Simulation summary

gaseous AsH(OH)⁺, singlet, cation of: hydrido(hydroxo)arsenic
functional: ωB97X-D3(BJ)
E<sub>ZPE</sub>: 0.591 eV

indium(III) phosphide (space group F-43m), relaxed [111] tensile loading at a fixed hydrostatic pressure of −2 GPa, stress and strain measured from equilibrium at that pressure
functional: r²SCAN
min. In-P distance at max. stress (neighbors defined at zero strain): 2.6 Å
max. In-P interatomic distance at max. stress (zero-strain neighbor list): 2.96 Å

N_Si at a Si dangling-bond site backed by three C atoms near the SiO<sub>2</sub>/4H-SiC{0001} interface, depth 0.8 Å in the 4H-SiC, SiO<sub>2</sub> on Si-face (0001), interface 1
functional: TASK
remark: one site in one model; shallow levels aren't counted
stable charge state at the VBM of 4H-SiC: 1 e
q at E<sub>F</sub> = E<sub>CBM</sub> (4H-SiC): -1 e

monoclinic (P21/c) ZrO2 with Si on 18.8% of the cation sites, stress-free, one quasi-random Zr26Si6O64 cell
functional: HSE
remark: not checked against measurements; a more distorted form of the stress-free monoclinic phase is lower
calculated E<sub>g</sub> (counting any defect levels): 4.95 eV

copper (space group Fm-3m), Ti-P complex formed by replacing two Cu atoms with one Ti and one P, 108-site cell, d<sub>pair</sub> = 2.52 Å, site-to-site distance 2.53 Å, 4 host neighbors in common
functional: r²SCAN
remark: this method missed its lab check on indium's pairs in Cu and Ag
binding energy E<sub>b</sub> (positive values indicate an attractive interaction): 0.303 eV

substrate-free Hf<sub>0.5</sub>Zr<sub>0.5</sub>O<sub>2</sub> film 5 cation layers thick, cut parallel to the (101) plane of the monoclinic P21/c crystal, layered order with Hf and Zr each on every other plane, no surface passivation
functional: one-shot HSE06 on r²SCAN+rVV10 orbitals and geometries
remark: not checked against measurements
surface energy γ (mean of both faces): 1.60 J m⁻²
E<sub>rel</sub> (reference: bulk monoclinic P21/c): 820.2 meV per cation

bond scission of adsorbed CF<sub>3</sub> that gives CF<sub>2</sub>* and F* on iridium (111)
functional: optB88-vdW//rev-vdW-DF2
remark: not checked against measurements
reaction energy with each species adsorbed separately: 0.14 eV

IGZO (space group P2/m), Li<sub>Zn</sub>–Al<sub>Zn</sub> center, ordered cations, ground-state configuration in each charge state
functional: DD-r²SCAN
remark: not checked against measurements
relaxation volume in charge state +1 with the Fermi level at the valence band maximum: -3.7 Å³
defect relaxation volume in charge state +1 at E<sub>F</sub> = E<sub>CBM</sub>: -0.1 Å³

gaseous BH(NHtBu), name: (tert-butylamido)hydridoboron
functional: ωB97M-V//ωB97X-D3(BJ)
remark: not checked against measurements
adiabatic IE: 6.08 eV

SiH<sub>3</sub>* on Ru(0001) at an acac precoverage of 1.9 nm⁻², 1.59 nm² cell, acac: acetylacetonate
functional: RPBE//rev-vdW-DF2
remark: the same calculation in rev-vdW-DF2 missed its lab check on clean surfaces; a bond is so stretched that an adsorbate may be little more than its pieces
formation energy referenced to gas-phase SiH<sub>4</sub> and H<sub>2</sub>: -1.50 eV

tungsten nickel boride W<sub>3</sub>NiB<sub>3</sub> (space group Cmcm), relaxed using the r2SCAN functional, a the shortest axis and c the longest
functional: LAK + Boltzmann transport with a constant relaxation time
remark: the same calculation in r2SCAN missed its lab check on Hall coefficients for a constant mean free path
ordinary R<sub>H</sub> (B ∥ a, B → 0, 295 K): -3.65 ×10⁻¹⁰ m³/C
weak-field ordinary Hall coefficient at 295 K with the magnetic field along the b axis: -2.13 ×10⁻¹⁰ m³/C
ordinary part of the weak-field Hall coefficient at 295 K for H//c (R<sub>H</sub> < 0 if electron-like): -4.13 ×10⁻¹⁰ m³/C
orientationally averaged weak-field ordinary Hall coefficient at 295 K: -3.30 ×10⁻¹⁰ m³/C

ZrCuSn (space group Pnma), r2SCAN structure, axes b < a < c
functional: r²SCAN
G/A (ballistic) across (111): 0.342 ×10¹⁵ S/m²

CaMgSi<sub>2</sub>O<sub>6</sub> (amorphous), reaction Ca-O + H2O → Ca-OH + H-O of one molecule with one Ca-O bond, one representative bond of length 2.27 Å between the attacked Ca (bound to 6 O) and the departing O (bound to 1 Si and 2 Ca, at 117° and 135° to the bond)
functional: rev-vdW-DF2 on r²SCAN+rVV10 geometries
remark: barely checked against measurements; a learned potential made the glass; other bonds change too; probably about 0.2 eV too low, to judge by coupled cluster on molecules; the search is unsure in glasses with a metal; includes the molecule's move from another atom, where it may react more easily; the attacked bond doesn't fully break
activation barrier ΔE‡ referenced to the molecule's most stable precursor state at the bond: 1.95 eV

pair of neutral Li and Be atoms in vacuum, lowest-energy electronic state found
functional: scalar-relativistic r²SCAN
HOMO level at 0.25 Å separation: -6.66 eV
HOMO level at 0.3 Å separation: -6.38 eV
HOMO level at 0.35 Å separation: -6.22 eV
HOMO level at 0.4 Å separation: -6.12 eV
HOMO level at 0.45 Å separation: -6.02 eV
HOMO level at 0.5 Å separation: -5.94 eV

perovskite BaZrO3, (001) film at -1% biaxial strain, space group I4/mcm
functional: r²SCAN+rVV10
remark: not checked against measurements
effective number of neighbours coordinating zirconium: 6
largest deviation of Zr from its ideal lattice site: 0.00 Å
largest deviation of O from its ideal lattice site: 0.18 Å

process SiF<sub>2</sub>I(g) + e⁻ → SiF<sub>2</sub>(g) + I⁺(g) + 2e⁻
functional: PBE0-D3(BJ)//ωB97X-D3(BJ)
remark: not checked against measurements
E<sub>th</sub> (thermochemical, 0 K): 11.75 eV

gas-phase reaction [AlMeCl2]2 → 2 AlMeCl2
functional: a collision-limit estimate on ωB97M(2)//PBE0-D3(BJ)
remark: not checked against measurements
log10 of an upper bound on the high-pressure rate constant in s⁻¹ at 200 °C: 4.8
log10 of an upper bound on the high-pressure rate constant in s⁻¹ at 300 °C: 7.2
log10 of an upper bound on the high-pressure rate constant in s⁻¹ at 400 °C: 8.8

the gas-phase dissociative ionization e⁻ + SnMe3(iPr) → SnMe2(iPr)⁺ + CH3 + 2 e⁻
functional: PBE0-D3(BJ)//ωB97X-D3(BJ)
remark: not checked against measurements
E<sub>th</sub> (thermochemical, 0 K): 9.06 eV

a-GaZnO (Ga:Zn = 5:1), O atom (bonded to 3 Ga; 2.92 Å from the defect) at an O vacancy holding one H (charge +1; as H on metal; the missing O was bonded to 3 Ga; nearest metals Ga at 1.8 Å, Ga at 2.2 Å, Ga at 2.4 Å, Ga at 3.3 Å and Ga at 3.5 Å)
functional: HSE06 on r²SCAN geometries
remark: such values missed their lab check; a learned potential made the glass
¹⁷O quadrupolar coupling constant C_Q: 5.17 MHz

amorphous SiO<sub>2</sub> surface carrying 4.1 × 10¹⁴ OH/cm², band of the antisymmetric Si-O stretch of O bonded to two Si (mixed with the Si-O stretch of OH bonded to Si; the lower in wavenumber of 2 such; one mode per cell) at the reacting site after the step O-H* + O-SiMe2(NMe2)* → (O)2SiMe2* + HNMe2 (earlier: SiMe2(NMe2)2 binds at O-H and loses NMe2 as HNMe2), simulation cell of 1.5 nm²
functional: rev-vdW-DF2
remark: not checked against measurements; one small patch, and a learned potential made the glass; the product may have lower forms
surface-normal component of the infrared intensity per cell: 4.6 km/mol

aluminum and tantalum co-doped tetragonal-phase ZrO<sub>2</sub> (P42/nmc), at 6.25% and 6.25% of cation sites, respectively, in-plane lattice fixed to the polar phase's (001) plane at -2% biaxial strain, most stable orientation of this phase, one Zr<sub>28</sub>Al<sub>2</sub>Ta<sub>2</sub>O<sub>64</sub> special quasirandom structure
functional: GGA-PBEsol
remark: not checked against measurements; the tetragonal cell is distorted, and is tetragonal only on average
direction-averaged optical permittivity: 5.49

product complex of the gas-phase silylation MoCp(CO)2(NO) + SiH4 → Mo(SiH3)(CO)2(NO) + CpH, singlet spin state
functional: ωB97M-V//ωB97X-D3(BJ)
remark: not checked against measurements
enthalpy change from the free reactants at 298 K: 116.7 kJ mol⁻¹

B/P co-doped amorphous silica (3 B and 2 P per 14 Si, Si<sub>28</sub>B<sub>6</sub>P<sub>4</sub>O<sub>75</sub> supercell), one H2 molecule, at rest in the deepest energy well of a single cell, centered 3.09 Å from the closest atom of the undisturbed matrix, with a closest contact of 2.74 Å between H and O
functional: r²SCAN+rVV10
remark: the glass is a bond-switching model
harmonic wavenumber ν̃ of the highest-frequency guest mode in a rigid glass matrix: 4340 cm^-1
harmonic wavenumber ν̃ of the 2nd highest guest mode in a rigid glass matrix: 300 cm^-1
3rd highest guest harmonic frequency in the frozen-host approximation: 260 cm^-1
guest harm. vib. freq. (4th highest, glass fixed): 200 cm^-1
guest harm. vib. freq. (5th highest, glass fixed): 130 cm^-1

bare CoSi2(111), ending in a Si-Co-Si trilayer, surface Co atom (bonded to 7 Si, and to Al of the adsorbate; 0.5 Å below the adsorbate-free surface's top heavy atom) beside reacted AlH3(NMe3) (split into C3H11AlN (on Co and Si) and H (on Co)), coverage 0.91 per nm²
functional: RPBE ΔSCF on r²SCAN+rVV10 geometries
remark: its lab check passed, but had no case like this; other products may be lower
Co 2p3/2 binding energy shift relative to the substrate peak: 0.09 eV